DFT results

Calculations on USbP (P4/nmm) with r²SCAN yield a volume of 23.7 Å³/atom.